Computed values

When SbI₃ (antimony triiodide) (No. 12) is calculated with r²SCAN (remark: without LO-TO splitting), the maximum zone-center phonon frequency (no LO-TO splitting) is 186 cm-1. Measurements on SbI3 (R-3) find a highest zone-centre phonon of 177 cm⁻¹ (powder, Au mode, dispersed in Nujol, infrared absorption).

When the gold gallium oxide AuGaO₃ (No. 51) is calculated with r2SCAN+rVV10, the static ε_r is 9.7.

When AlGeS₃ (No. 148) is calculated with r2SCAN+rVV10, the calculated density is 3.28 g/cm^3, the decomposition energy ΔE_d (compound minus competing phases) is 44 meV/atom and the atomisation energy per atom is 4.17 eV/atom.

We ran r²SCAN on the potassium lanthanum titanium oxide KLaTi₂O₆ (No. 146) and found that its calculated density is 5.13 g/cm^3, its decomposition energy ΔE_d (compound minus competing phases) is 43 meV/atom and its atomisation energy per atom is 6.43 eV/atom.

We ran r2SCAN+rVV10 on intermetallic BaCuSn₂ (No. 63) and found that its fraction of incident solar radiation absorbed by a flat surface is 47 %, its −ε′/ε″ (633 nm) is 0.00 and its R at 633 nm is 49 %.

When KNa(N₃)₂ (No. 124) is calculated with GGA-PBEsol, the optical permittivity ε_opt is 2.72, the lowest optical phonon frequency at Γ is 70 cm-1, the frequency of the highest optical mode at the Γ point (LO–TO splitting included) is 2162 cm-1 and the Pekar factor 1/ε_∞ − 1/ε_0 is 0.244.

When the lead platinum iodide PbPtI₆ (No. 149) is calculated with optB86b-vdW, the volume per atom is 41.1 Å³ per atom.

We ran r²SCAN on KBr₂Cl (No. 129) and found that its calculated density is 2.68 g/cm^3, its decomposition energy ΔE_d (compound minus competing phases) is 7 meV/atom and its atomisation energy per atom is 2.32 eV/atom.

We ran r2SCAN+rVV10 on CuPt-ordered InGaP₂ (No. 160) and found that its highest hole effective mass in any crystal direction is 1.19 mₑ, its separation ΔE between the top valence band and the next lower band at the hole band edge is 0.00 eV, its closest approach in energy of the next band to the lowest conduction band in the vicinity of the CBM is 0.98 eV, its smallest energy separation to the next band among states near the valence band maximum is 0.00 eV, its abs(E_c↑ − E_c↓) is 0.00 eV and its energy separation between the VBM and the opposite-spin valence band edge is 0.00 eV.

When Al3BC3 (P63cm) is calculated with r²SCAN, the magnetic moment is 0.00 μ_B/atom.

We ran r2SCAN+rVV10 on SrBPO5 (P3121) and found that its calculated minimum vertical gap between the valence and conduction bands is 6.24 eV.

We ran phonons alone in PBEsol, with the spins held in order, at 300 K on full-Heusler Co₂FeSi and found that its electronic mean free path ℓ (300 K, phonon scattering only) is 17.1 nm and its electron-phonon resistivity ρ_e-ph at T = 300 K is 7.02 μΩ-cm.